rhombohedral Tl2GeCl3I3 (R3m), +3% biaxial strain in the (0001) plane, other dimensions held; rev-vdW-DF2; calculated electronic band gap 0.0 eV
rhombohedral LiAsO3 (R-3c), +1% biaxial strain in the (0001) plane; DFT-PBEsol; calculated electronic band gap 2.4 eV
antifluorite Na2Te, +2.4% uniaxial strain along [111], other dimensions held; PBE+D3(BJ) (remark: doubtful: the cell isn't fully relaxed); calculated electronic band gap 2.1 eV
monoclinic SnSi3CGe3 (Cm), +1% uniaxial strain along [100]; HSE06@PBE (remark: doubtful: the step to a band edge, which was taken from another method's bands, may not hold here); calculated electronic band gap 0.4 eV
wurtzite ZnSe; PBE+D3(BJ); calculated electronic band gap 1.3 eV [experiment: band gap = 2.8 eV (wurtzite, 300 K, direct)]
Magnéli phase V5O9 (P-1), +1.6% biaxial strain in the (001) plane; DFT-PBEsol; calculated electronic band gap 0.0 eV [experiment: unstrained V5O9 (P-1): band gap = 0.2 eV]
trigonal copper gallium scandium oxide (Cu2GaScO4) (P-3m1); GW (G₀W₀@PBE); calculated electronic band gap 2.2 eV
β-Ga2O3 (C2/m), +2.4% biaxial strain in the (001) plane, other dimensions held; HSE06@PBE; calculated electronic band gap 3.6 eV [experiment: unstrained Ga2O3 (C2/m): band gap = 4.9 eV (direct)]
monoclinic Sn2GeSi5 (Cm); DFT-r2SCAN (remark: doubtful: the gap is so narrow that the bands may be crossed or inverted); calculated electronic band gap 0.1 eV
monoclinic gallium aluminum selenide (GaAlSe3) (C2/m), -1% biaxial strain in the (001) plane; AM05; calculated electronic band gap 0.2 eV
BN (F-43m), +3% uniaxial strain along [111]; DFT-HSE06; calculated electronic band gap 5.8 eV [experiment: unstrained BN (cubic, F-43m): band gap = 6.36 eV (indirect)]
Pt3TeSSe4, 2D form, -0.8% uniaxial strain along a shortest lattice vector; HSE06@PBE; calculated electronic band gap 1.5 eV